First-principles data

At the MS1 level, the (100) surface of CdSn4Te5 [I4/m] (14.8 Å film) shows a work function of 4.19 eV.